DFT results

hydroxylated m-HfO$_2$(-111) termination (per nm²: 2.3 terminal OH, 2.3 μ-OH, 2.3 H$_2$O), surface Hf atom (bonded to 7 O; 2.0 Å below the adsorbate-free surface's top heavy atom) beside reacted HCl (split into Cl (on Hf) and H (on O)), coverage 0.76 per nm² / PBEsol ΔSCF on r2SCAN+rVV10 geometries (remark: its lab check passed, but had no case like this; other products may be lower; less sure for a transition metal in a compound) / core-level Hf 4f7/2 binding-energy shift (relative to the substrate's own line): 0.24 eV
bare NiSi(010), in the setting Pnma, whose b is the shortest axis, Hf atom (bonded to 4 N, and to Si and Ni of the surface) of intact adsorbed Hf(NMe2)4, coverage 0.44 per nm² / r2SCAN ΔSCF on r2SCAN+rVV10 geometries (remark: not checked against measurements; the thin slab distorts; the surface is metastable, as it has a lower form; partly dissociated, with a bond stretched by over 18%; less sure for a transition metal in a compound) / core-level Hf 4f7/2 binding-energy shift (relative to Hf bonded to 4 N in gaseous Hf(NMe2)4, after adding the adsorbate-free surface's work function): 0.43 eV / initial-state part of the Hf 4f7/2 shift (relative to Hf bonded to 4 N in gaseous Hf(NMe2)4, after adding the adsorbate-free surface's work function): 2.72 eV / final-state (screening) part of the Hf 4f7/2 shift (relative to Hf bonded to 4 N in gaseous Hf(NMe2)4, after adding the adsorbate-free surface's work function): -2.29 eV
Ge(100)-(2×1) with the dangling bond of every dimer atom saturated by one H, Hf atom (bonded to 4 Cl and H) of intact adsorbed HfCl4, coverage 0.78 per nm² / PBEsol ΔSCF on r2SCAN+rVV10 geometries (remark: not checked against measurements; less sure, as electrons probably drifted into a level that the hole pulls down; less sure for a transition metal in a compound) / core-level Hf 4f7/2 binding-energy shift (relative to Hf bonded to 4 Cl in gaseous HfCl4): -2.04 eV